compound & symmetry & system & theory & remark & defect formation energy [eV] \\
\hline
Mg3Y3CuZnGa & P3 & neutral C interstitial, 27-atom cell, from the pure elements & PBEsol & - & 0.40 \\
TiMo3S6Se2 & Pmm2 & neutral S vacancy (next to 2 Mo and 1 Ti), 24-atom cell, from the pure elements & rVV10 & - & 2.37 \\
MgLaPtGe2 & I-4m2 & neutral Ge vacancy, 25-atom cell, from the pure elements & PBEsol & - & 1.37 \\
triclinic In$_{6}$P$_{3}$As$_{2}$Sb & #1 & neutral vacant In site (VIn) (site 6 of 6), pure-element reservoirs, 36-atom supercell & SG4 & doubtful: it includes the strain energy of another functional's geometry & 2.46 \\